Task: estimate the r²SCAN (VASP, on a learned potential's structure, cutoff ev: 450, mesh ang: 32, semicore: True) result for the S-doped Mo Σ3(111) GB (substitution at the open site).
Answer: segregation energy per defect -2.56 eV and boundary energy -0.3 J/m²

Task: estimate the HSE06+SOC result for sample 2 of the a-Ti₀.₃₃(Si,Ge)0.67/Si₀.₅Ge₀.₅ contact stack with Sn-for-Ge substitution in the amorphous layer (site 1, local environment: 1 Ti, 4 Ge).
Answer: segregation energy from the bulk -0.24 eV and shift of the electron barrier -0.09 eV

Task: estimate the HSE06 (CP2K, on relaxed structures, force limit: 0.02) result for Si hopping along Si¹⁺-O-Si³⁺ at a Si(110)/SiO2 interface, model G (across 28: Si-O-Si 150°) at -3.0% strain.
Answer: migration barrier 2.05 eV

Q: What does r²SCAN (our DFT code, on a learned potential's structure, grain ang: 15, mesh ang: 32, relaxed ang: 10) give for the Mo Σ5(310) GB with C and O interstitials at sites 1 and 2, respectively, and C substituting for Mo at the small-volume site?
A: The segregation energy per defect is -1.87 eV.

Task: estimate the BEEF-vdW (VASP, free layers: 2, k points: 12, layers: 4) result for O2 on Mo(110), with oxygen at 3/8 ML, beside the pair.
Answer: O2 dissociation barrier 0.00 eV, O2 dissociative adsorption energy -6.65 eV and work function before O2 arrives 5.23 eV

Q: What does CCSD(T) at the basis limit give for the AlCl insertion step at the H₃Si–SiH₃ bond?
A: The insertion barrier is 134.00 kJ/mol, the reaction energy is -65.06 kJ/mol and the singlet-triplet gap of the attacker is 290.86 kJ/mol.

Q: What does the mean of r²SCAN and BEEF-vdW give for oxygen on the (111) face of platinum subjected to -1.4% strain?
A: The O adsorption energy at 1/4 ML is -0.92 eV and the energy of swapping the top two layers under oxygen is 0.00 eV/atom.

Task: estimate the MP2 (PySCF, basis: jun-cc-pV(Q+d)Z) result for the oxidative addition of the H₃Si–F bond to AlF.
Answer: reaction energy -119.64 kJ/mol